At the LAK on r2SCAN geometries level, an O atom (bonded to 2 Ga and 1 Zn; 3.66 Å from the defect) at an O vacancy (charge 0; the missing O was bonded to 2 Ga and 1 Zn; nearest metals Zn at 1.3 Å, Ga at 1.6 Å, Ga at 2.8 Å, Ga at 3.2 Å and Ga at 3.5 Å) in amorphous Ga-Zn oxide (Ga:Zn = 2:1) (remark: such values missed their lab check; a learned potential made the glass; includes a lasting rearrangement of the glass) shows an electric quadrupole coupling constant C_Q of the O-17 nucleus of 5.11 MHz.